Computed values

Task: estimate the DFT (PBE) result for zinc-blende GaAs (F-43m).
Answer: bulk modulus K 57 GPa
Measurements on it find a bulk modulus of 75 GPa (cubic).

Q: What does DFT (PBEsol) give for PbP (P4/mmm)?
A: The calculated VBM–CBM gap is 0.00 eV.

Task: estimate the rev-vdW-DF2 result for Sn3Si3C4Ge2 (P3m1) (-0.5% uniaxial strain along [1-100]).
Answer: density of states within about 0.4 eV of the Fermi energy 0.150 states/eV per atom, strain-induced change in total energy 0.162 meV/atom and longitudinal stress in uniaxial tension (+) or compression (−) -0.685 GPa

Task: estimate the DFT (PBEsol) result for KNa₂AgO₂ (I4mm).
Answer: volume per atom 18.2 Å³ per atom